gaseous WOCl4(py)⁺, doublet, cation of: tetrachlorooxo(pyridine)tungsten / ωB97X-D3(BJ) / smallest Cl–W–N bond angle 80 ° / largest angle subtended at W by Cl and N 169 ° / smallest Cl–W–O bond angle 99 ° / largest angle subtended at W by Cl and O 160 ° / bond angle ∠(N–W–O) 88 °